We ran r²SCAN on AuCu3-type PuPb3 and found that its largest local spin moment inside an integration sphere is 5.41 Bohr magnetons. We ran r²SCAN on orthorhombic Ba2GaGe [#38] and found that its K_0 is 28 GPa. We ran r²SCAN+rVV10 shifted to the HSE06 gap on tetragonal Sr6N2Te3 [#139] and found that its computed absorption onset energy minus bandgap is 0.17 eV, its threshold energy for direct absorption of 10 per micrometer is 3.08 eV, its 589 nm absorption coefficient due to k-conserving transitions is 2.9 per μm and its η_max of an ideal 0.5 μm thick solar cell (direct transitions only) is 23.8 %. When monoclinic AgAu2Zn4 [#11] is calculated with r²SCAN, the interband part of Im ε(ω) at a photon energy of 0.5 eV is 100, the interband part of Im ε(ω) at a photon energy of 0.75 eV is 68, the interband part of Im ε(ω) at a photon energy of 1 eV is 55, the interband part of Im ε(ω) at a photon energy of 1.25 eV is 49, the interband part of Im ε(ω) at a photon energy of 1.5 eV is 41 and the interband part of Im ε(ω) at a photon energy of 2 eV is 29. We ran r²SCAN on Ca2Ni3PtSb4 [P-4m2] and found that its absorption cross section per particle volume (C_abs/V) for a small sphere immersed in water, 400 to 700 nm is 23 μm²/μm³ and its absorption cross section per particle volume (C_abs/V) for a small sphere immersed in water, 700 to 1350 nm is 7.2 μm²/μm³. We ran r²SCAN on rhombohedral Y8As3PS3 [#166] and found that its Y 4d orbital occupancy per atom is 2.1, its As 4s orbital occupancy per atom is 1.5, its occupied As 4s band centre relative to E_F is -11.29 eV, its As 4p orbital occupancy per atom is 3.9, its occupied As 4p band centre relative to E_F is -3.16 eV and its P 3p orbital occupancy per atom is 3.9. When CsSb(PO4)2 [P-3] is calculated with HSE, the computed minimum direct band gap is 5.37 eV, the computed E_gap with SO coupling is 5.22 eV and the computed SOC-corrected minimum direct gap is 5.36 eV. We ran r²SCAN+rVV10 on KNaCd2Br6 [R3] and found that its K 3p orbital occupancy per atom is 6.0, its centroid of the occupied K 3p PDOS (E_VBM = 0) is -11.66 eV, its Cd 4d orbital occupancy per atom is 10, its centroid of the occupied Cd 4d PDOS (E_VBM = 0) is -7.06 eV, its Br 4p orbital occupancy per atom is 5.7 and its centroid of the occupied Br 4p PDOS (E_VBM = 0) is -1.12 eV. When DyNbO4 [I41/a] is calculated with r²SCAN, the ⟨q_Bader⟩(Dy) is 2.27 e, the ⟨q_Bader⟩(Nb) is 2.79 e and the ⟨q_Bader⟩(O) is -1.27 e. When monoclinic C12H6N4 [#14] is calculated with r²SCAN+rVV10, the average QTAIM atomic volume of C is 9.8 Å^3, the average QTAIM atomic volume of H is 6.2 Å^3 and the average QTAIM atomic volume of N is 18.7 Å^3. When monoclinic Na2MnSe2S [#12] is calculated with r²SCAN, the ⟨q_Bader⟩(Na) is 0.85 e, the ⟨q_Bader⟩(Mn) is 1.26 e, the ⟨q_Bader⟩(Se) is -0.93 e and the ⟨q_Bader⟩(S) is -1.09 e. When orthorhombic LiYHfS4 [#74] is calculated with r²SCAN shifted to the HSE06 gap, the computed absorption onset energy minus bandgap is 0.29 eV, the threshold energy for direct absorption of 10 per micrometer is 3.32 eV, the 589 nm absorption coefficient due to k-conserving transitions is 0.00 per μm and the η_max of an ideal 0.5 μm thick solar cell (direct transitions only) is 11.4 %. When orthorhombic ZrMnIr [#74] is calculated with r²SCAN, the elastic stiffness constant C11 is 265 GPa, the elastic stiffness constant C12 is 99.1 GPa, the elastic stiffness constant C13 is 153 GPa, the elastic stiffness constant C22 is 366 GPa, the elastic stiffness constant C23 is 97.5 GPa and the elastic stiffness constant C33 is 299 GPa. When tetragonal CdTh(AsO4)2 [#119] is calculated with HSE, the computed minimum direct band gap is 5.13 eV, the computed E_gap with SO coupling is 5.07 eV and the computed SOC-corrected minimum direct gap is 5.14 eV. We ran HSE on orthorhombic TbCuB5O10 [#72] (remark: 4f moments left out) and found that its maximum absolute site-projected moment within Cu spheres is 0.77 Bohr magnetons. When trigonal HgInUBr6 [#163] is calculated with r²SCAN+U, the m_h (∥ ab) is 3.6 mₑ and the hole eff. mass (c direction) is 12 mₑ.